Relaxed structures from a DFT study of these cases:
- bulk wurtzite Al0.67Sc0.33N; ordered alloy with zigzag chains of the rarer cation, stress-free
- bulk rock-salt TiN; stress-free
- a shorted capacitor of wurtzite Al0.67Sc0.33N (0001) between Ti-ended TiN(111) electrodes; 8 cation planes thick, ordered alloy with zigzag chains of the rarer cation, rock-salt TiN strained to fit the film, abrupt single-domain model

They can include metastable forms, forms that only their symmetry keeps from distorting, and reference structures, such as a clean host or a free molecule. Many lattices were held, and may come from another functional. Learned potentials proposed many of the starting structures, and made any amorphous part.

A periodic stack of film and electrode (32 Al, 73 N, 16 Sc and 32 Ti atoms), relaxed in r2SCAN+rVV10 with its third lattice vector free:
153
Lattice="5.6364 0 0 0 9.8101 0 0.1949 -4.8898 30.1716" pbc="T T T"
N 2.956 1.854 1.79
N 0.139 3.075 1.791
N 0.132 6.753 1.806
N 2.951 7.988 1.808
N 5.488 0.01 2.106
N 2.671 4.917 2.131
Sc 1.971 0.016 2.303
Sc 4.796 4.914 2.308
Al 4.703 1.7 2.487
Al 1.883 3.222 2.494
Al 1.881 6.612 2.499
Al 4.7 8.134 2.494
N 4.617 1.811 4.34
N 1.798 3.113 4.345
N 4.618 8.024 4.347
N 1.799 6.717 4.351
N 2.062 0.012 4.461
N 4.882 4.915 4.466
Sc 5.605 0.012 4.828
Sc 2.785 4.915 4.824
Al 2.845 1.678 4.961
Al 5.662 3.245 4.962
Al 5.661 6.586 4.964
Al 2.844 8.154 4.961
N 2.915 1.783 6.828
N 0.096 3.14 6.83
N 0.095 6.69 6.832
N 2.914 8.05 6.83
N 5.509 0.011 6.973
N 2.69 4.916 6.975
Sc 1.946 0.012 7.386
Al 4.7 1.682 7.435
Al 1.882 3.241 7.433
Sc 4.766 4.915 7.382
Al 1.882 6.591 7.433
Al 4.699 8.148 7.435
N 4.624 1.783 9.311
N 1.807 3.139 9.31
N 1.808 6.693 9.31
N 4.624 8.049 9.312
N 2.028 0.011 9.511
N 4.848 4.916 9.509
Sc 5.581 0.011 9.892
Al 2.843 1.692 9.935
Al 5.662 3.23 9.93
Sc 2.761 4.916 9.881
Al 5.662 6.602 9.929
Al 2.844 8.14 9.935
N 2.921 -1.768 11.808
N 2.921 1.789 11.808
N 0.102 3.131 11.8
N 0.102 6.701 11.8
N 5.509 0.011 12.03
N 2.687 4.915 12.014
Al 4.696 -1.68 12.44
Sc 1.969 0.011 12.382
Al 4.695 1.703 12.441
Al 1.874 3.225 12.434
Sc 4.788 4.915 12.356
Al 1.874 6.605 12.433
N 4.615 -1.788 14.309
N 4.614 1.81 14.309
N 1.792 3.119 14.302
N 1.793 6.708 14.3
N 2.047 0.01 14.533
N 4.874 4.915 14.488
Sc 5.568 0.012 14.828
Sc 2.769 4.913 14.809
Al 2.844 -1.686 14.942
Al 2.846 1.705 14.946
Al 5.665 6.592 14.946
Al 5.664 3.238 14.952
N 2.918 -1.812 16.818
N 2.919 1.826 16.822
N 5.737 3.123 16.838
N 5.739 6.706 16.831
N 5.433 0.013 16.926
N 2.645 4.91 16.889
Al 4.695 -1.655 17.42
Sc 1.927 0.008 17.352
Al 4.694 1.677 17.441
Al 1.885 3.272 17.436
Sc 4.723 4.917 17.434
Al 1.886 6.548 17.432
Ti 4.803 0.007 19.864
Ti 0.507 -2.506 19.969
Ti 3.345 -2.461 19.978
Ti 0.511 2.515 20.005
Ti 3.346 2.471 20.01
Ti 1.972 4.92 20.014
Ti 1.953 0.014 20.115
Ti 4.764 4.914 20.233
N 4.76 -1.679 21.132
N 1.932 -1.663 21.167
N 3.395 0.834 21.173
N 0.508 0.85 21.173
N 1.941 3.338 21.228
N 4.75 3.263 21.31
N 0.559 5.736 21.292
N 3.339 5.749 21.291
Ti 3.412 -0.853 22.343
Ti 0.475 -0.849 22.334
Ti 1.944 1.725 22.378
Ti 1.943 -3.231 22.542
Ti 4.762 1.612 22.544
Ti 3.345 4.112 22.549
Ti 4.764 -3.268 22.554
Ti 0.539 4.109 22.552
N 1.944 0.003 23.187
N 4.76 0.007 23.831
N 3.337 2.428 23.846
N 0.549 -2.397 23.852
N 3.335 -2.403 23.858
N 0.547 2.426 23.852
N 1.941 4.921 23.851
N 4.76 4.919 23.859
N 1.946 0.024 24.487
Ti 4.761 -1.586 25.129
Ti 1.944 3.258 25.147
Ti 4.754 3.284 25.141
Ti 0.535 5.727 25.158
Ti 3.346 5.721 25.157
Ti 1.935 -1.68 25.331
Ti 0.466 0.853 25.341
Ti 3.413 0.864 25.35
N 4.749 -3.256 26.38
N 0.534 4.123 26.391
N 3.336 4.085 26.409
N 1.958 -3.316 26.482
N 0.5 -0.826 26.513
N 3.366 -0.784 26.5
N 1.93 1.673 26.483
N 4.778 1.697 26.562
Ti 0.508 -2.483 27.64
Ti 4.748 4.916 27.583
Ti 3.375 -2.395 27.65
Ti 1.928 0.028 27.673
Ti 3.349 2.476 27.662
Ti 0.539 2.565 27.666
Ti 1.955 4.906 27.665
Ti 4.769 0.003 27.778
N 4.733 -3.109 29.28
N 1.913 -1.775 29.27
N 1.925 1.812 29.324
N 4.733 3.146 29.286
N 4.987 0.027 29.93
N 2.169 4.928 29.914
Sc 5.744 -4.881 30.119
Al 2.983 -3.225 30.12
Al 5.799 -1.649 30.119
Al 5.809 1.693 30.134
Al 2.981 3.267 30.137
Sc 2.913 0.022 30.161
